Computed values

BaSrCu3O5 (space group #38) by MACE-MPA-0 (machine-learned potential) => cell volume per atom 15 Å3/atom
PbGe3 (space group #63) by PET-MAD-S 1.6 (machine-learned potential) => Voigt–Reuss–Hill shear modulus 25.99 GPa, aggregate Young's modulus Y (VRH) 66.67 GPa, Poisson's ratio (Voigt–Reuss–Hill average) 0.283, speed of sound (longitudinal, polycrystalline) 3.658 km s⁻¹, transverse wave speed cT in a polycrystalline solid 2.014 km s⁻¹, Debye temperature (elastic) 221.3 K
Y2AlN3 (space group Immm), +0.8% biaxial strain in the (010) plane by PET-OMat-S (machine-learned potential) => cell volume per atom 13 Å3/atom
SnSi7C8 (space group #115) by r²SCAN => ΔHf -0.2 eV atom⁻¹
CsAuCuTe2 (space group Cmme) by GGA-PBEsol => ΔHf -0.4 eV atom⁻¹
TiSn (space group I4/mmm) by HSE06 => N(E) within ~0.2 eV of EF 0.748 states/eV per atom, average Fermi velocity 4.117 10⁵ m/s
6H-ZnS, at 1.5 GPa by SCAN+rVV10 => computed minimum direct band gap 2.805 eV [experimental value: ZnS (6H, P63mc) at ambient pressure: band gap = 3.84 eV]
ScPdZn (space group #63) by HSE06 => computed band-gap energy 0.0 eV
ScPt2In (space group #119) by HSE06 => computed band-gap energy 0.0 eV
CsBi2F7 (space group #65), at 2.5 GPa by r²SCAN (remark: without LO-TO splitting) => highest Γ-point phonon frequency 477 cm^-1
Ti3PdAg2 (space group #123) by HSE06 => computed band-gap energy 0.0 eV
PdO2F2 (space group #2) by r2SCAN+rVV10 => electron effective mass 2.10 m_0
TaRh2 (space group #63), (010) biaxial strain, ε = -3.6% by r²SCAN => lowest zone-center optical phonon frequency (negative if imaginary) 91.61 cm^-1
Sc5AgS8 (space group F-43m) by PET-MAD-S 1.6 (machine-learned potential) => ΔHf -2.0 eV atom⁻¹
MgLa2FeO6 (space group #148) by HSE06 => magnetic moment per atom 0.2 Bohr magnetons per atom
NiGe (space group #198) by WC (remark: doubtful: the average over energy may be far from the value at the Fermi level itself, and can even change the other way) => N(E) within ~0.2 eV of EF 0.441 states/eV per atom